La2ZnPdO6 (P21/c) | r2SCAN | Pd 4d electron count per atom (filled states) 7.9 | occupied Pd 4d band center relative to the valence band maximum -3.50 eV | O 2p electron count per atom (filled states) 4.9 | occupied O 2p band center relative to the valence band maximum -2.35 eV
Sr3Cu4Sn4 (I-43m) | r2SCAN | Cu 3d electron count per atom (filled states) 9.8 | mean energy of the filled copper 3d states measured from the Fermi level -3.27 eV | Sn 5s electron count per atom (filled states) 1.7 | mean energy of the filled tin 5s states measured from the Fermi level -7.50 eV | Sn 5p electron count per atom (filled states) 3.6 | mean energy of the filled tin 5p states measured from the Fermi level -2.34 eV
Ge<sub>3</sub>TaTi<sub>4</sub> (I4/mcm) | r2SCAN | Ti 3d electron count per atom (filled states) 2.9 | mean energy of the filled titanium 3d states measured from the Fermi level -1.54 eV | Ta 5d electron count per atom (filled states) 4.1 | mean energy of the filled tantalum 5d states measured from the Fermi level -2.32 eV | Ge 4s electron count per atom (filled states) 1.4 | mean energy of the filled germanium 4s states measured from the Fermi level -9.23 eV
In2USnBr8 (P-1) | r2SCAN+U | Sn 5s electron count per atom (filled states) 2.0 | occupied Sn 5s band center relative to the valence band maximum -5.23 eV | Sn 5p electron count per atom (filled states) 1.4 | Br 4p electron count per atom (filled states) 5.3 | occupied Br 4p band center relative to the valence band maximum -2.48 eV
AgCu<sub>2</sub>La (Cmcm) | r2SCAN | La 5d electron count per atom (filled states) 2.3 | mean energy of the filled lanthanum 5d states measured from the Fermi level -2.33 eV | La 4f electron count per atom (filled states) 0.2 | mean energy of the filled lanthanum 4f states measured from the Fermi level -2.00 eV | Cu 3d electron count per atom (filled states) 9.7 | mean energy of the filled copper 3d states measured from the Fermi level -3.11 eV
HfSn<sub>2</sub> (Cmcm) | r2SCAN | Hf 5d electron count per atom (filled states) 3.3 | mean energy of the filled hafnium 5d states measured from the Fermi level -2.66 eV | Sn 5s electron count per atom (filled states) 1.3 | mean energy of the filled tin 5s states measured from the Fermi level -8.06 eV | Sn 5p electron count per atom (filled states) 2.7 | mean energy of the filled tin 5p states measured from the Fermi level -3.90 eV
CsK2(O2)3 (P6/mmm) | r2SCAN | Cs 5p electron count per atom (filled states) 5.9 | occupied Cs 5p band center relative to the valence band maximum -8.80 eV | K 3p electron count per atom (filled states) 6.0 | occupied K 3p band center relative to the valence band maximum -13.47 eV | O 2p electron count per atom (filled states) 4.2 | occupied O 2p band center relative to the valence band maximum -4.50 eV
NaOsAsO6 (C2) | r2SCAN | Os 5d electron count per atom (filled states) 5.0 | occupied Os 5d band center relative to the valence band maximum -5.09 eV | As 4s electron count per atom (filled states) 0.7 | occupied As 4s band center relative to the valence band maximum -9.81 eV | As 4p electron count per atom (filled states) 1.1 | occupied As 4p band center relative to the valence band maximum -6.35 eV
SrAu2Ga5 (C2/m) | r2SCAN | Au 5d electron count per atom (filled states) 9.5 | mean energy of the filled gold 5d states measured from the Fermi level -5.47 eV | Ga 4s electron count per atom (filled states) 1.2 | mean energy of the filled gallium 4s states measured from the Fermi level -6.23 eV | Ga 4p electron count per atom (filled states) 2.2 | mean energy of the filled gallium 4p states measured from the Fermi level -3.77 eV
FrAg5Cl6 (C2/m) | r2SCAN+rVV10 | Ag 4d electron count per atom (filled states) 9.9 | occupied Ag 4d band center relative to the valence band maximum -2.36 eV | Cl 3p electron count per atom (filled states) 5.6 | occupied Cl 3p band center relative to the valence band maximum -3.15 eV
BiGeLa<sub>2</sub>Pd<sub>2</sub> (P-6m2) | r2SCAN | Ge 4s electron count per atom (filled states) 1.4 | mean energy of the filled germanium 4s states measured from the Fermi level -8.12 eV | Ge 4p electron count per atom (filled states) 3.0 | mean energy of the filled germanium 4p states measured from the Fermi level -1.73 eV | Bi 6s electron count per atom (filled states) 1.6 | mean energy of the filled bismuth 6s states measured from the Fermi level -11.05 eV
Mn<sub>2</sub>O<sub>8</sub>P<sub>2</sub>Zn (C2/c) | r2SCAN+U | O 2p electron count per atom (filled states) 5.1 | occupied O 2p band center relative to the valence band maximum -4.21 eV
Be<sub>15</sub>Cu<sub>8</sub>Ta<sub>6</sub> (Fm-3m) | r2SCAN | Ta 5d electron count per atom (filled states) 3.9 | mean energy of the filled tantalum 5d states measured from the Fermi level -2.26 eV | Cu 3d electron count per atom (filled states) 9.6 | mean energy of the filled copper 3d states measured from the Fermi level -3.85 eV
AgBiSeF2 (Cmcm) | r2SCAN | Se 4p electron count per atom (filled states) 4.7 | occupied Se 4p band center relative to the valence band maximum -1.98 eV | F 2p electron count per atom (filled states) 5.6 | occupied F 2p band center relative to the valence band maximum -3.89 eV
AuInLi<sub>2</sub> (F-43m) | r2SCAN | Au 5d electron count per atom (filled states) 9.7 | mean energy of the filled gold 5d states measured from the Fermi level -4.78 eV | In 5s electron count per atom (filled states) 1.4 | mean energy of the filled indium 5s states measured from the Fermi level -5.76 eV | In 5p electron count per atom (filled states) 2.8 | mean energy of the filled indium 5p states measured from the Fermi level -2.40 eV
Cr2Ni9Zn (P4/mmm) | r2SCAN | Cr 3d electron count per atom (filled states) 5.1 | mean energy of the filled chromium 3d states measured from the Fermi level -2.51 eV | Ni 3d electron count per atom (filled states) 8.8 | mean energy of the filled nickel 3d states measured from the Fermi level -2.11 eV | Zn 3d electron count per atom (filled states) 10 | mean energy of the filled zinc 3d states measured from the Fermi level -7.32 eV
Ba2Pd4InGa3 (P-4m2) | r2SCAN | Ba 5p electron count per atom (filled states) 5.9 | mean energy of the filled barium 5p states measured from the Fermi level -13.44 eV | Pd 4d electron count per atom (filled states) 9.4 | mean energy of the filled palladium 4d states measured from the Fermi level -3.12 eV | In 5s electron count per atom (filled states) 1.3 | mean energy of the filled indium 5s states measured from the Fermi level -5.42 eV
AgGa<sub>2</sub>LaRh (P4/nmm) | r2SCAN | La 5d electron count per atom (filled states) 2.0 | mean energy of the filled lanthanum 5d states measured from the Fermi level -2.52 eV | La 4f electron count per atom (filled states) 0.2 | mean energy of the filled lanthanum 4f states measured from the Fermi level -1.72 eV | Rh 4d electron count per atom (filled states) 8.3 | mean energy of the filled rhodium 4d states measured from the Fermi level -2.62 eV
AmCl<sub>3</sub>Cs (P4/mbm) | r2SCAN+rVV10 | Cs 5p electron count per atom (filled states) 6.0 | occupied Cs 5p band center relative to the valence band maximum -10.39 eV | Am 6d electron count per atom (filled states) 1.0 | occupied Am 6d band center relative to the valence band maximum -5.81 eV | Am 5f electron count per atom (filled states) 7.0 | occupied Am 5f band center relative to the valence band maximum -0.31 eV
C<sub>8</sub>H<sub>8</sub>F<sub>6</sub>N<sub>2</sub>O<sub>4</sub>S<sub>2</sub> (Cc) | r2SCAN+rVV10 | C 2p electron count per atom (filled states) 2.5 | occupied C 2p band center relative to the valence band maximum -5.31 eV | H 1s electron count per atom (filled states) 0.6 | occupied H 1s band center relative to the valence band maximum -5.63 eV | O 2p electron count per atom (filled states) 4.8 | occupied O 2p band center relative to the valence band maximum -3.16 eV
Mg2CuIn (Amm2) | r2SCAN | Cu 3d electron count per atom (filled states) 9.8 | mean energy of the filled copper 3d states measured from the Fermi level -3.08 eV | In 5s electron count per atom (filled states) 1.5 | mean energy of the filled indium 5s states measured from the Fermi level -5.93 eV | In 5p electron count per atom (filled states) 3.3 | mean energy of the filled indium 5p states measured from the Fermi level -2.97 eV
O<sub>3</sub>TlU (Pm-3m) | r2SCAN+U | Tl 6s electron count per atom (filled states) 1.8 | occupied Tl 6s band center relative to the valence band maximum -3.25 eV | Tl 6p electron count per atom (filled states) 0.5 | occupied Tl 6p band center relative to the valence band maximum -3.18 eV | U 6d electron count per atom (filled states) 1.6 | occupied U 6d band center relative to the valence band maximum -4.17 eV
C<sub>8</sub>H<sub>24</sub>N<sub>4</sub>P<sub>4</sub> (I4<sub>1</sub>/a) | r2SCAN+rVV10 | C 2p electron count per atom (filled states) 3.6 | occupied C 2p band center relative to the valence band maximum -4.87 eV | H 1s electron count per atom (filled states) 0.6 | occupied H 1s band center relative to the valence band maximum -5.02 eV | P 3p electron count per atom (filled states) 1.6 | occupied P 3p band center relative to the valence band maximum -5.18 eV
IrSr<sub>6</sub>Zn (C2/m) | r2SCAN+rVV10 | Ir 5d electron count per atom (filled states) 9.0 | mean energy of the filled iridium 5d states measured from the Fermi level -1.89 eV | Zn 3d electron count per atom (filled states) 10 | mean energy of the filled zinc 3d states measured from the Fermi level -7.53 eV